DFT results

hcp Ba in P63/mmc, (0001) surface, 14.2 Å film; r2SCAN+D3(BJ); mean density of states in a window of roughly ±0.2 eV centred on EF: 1.770 states/eV per atom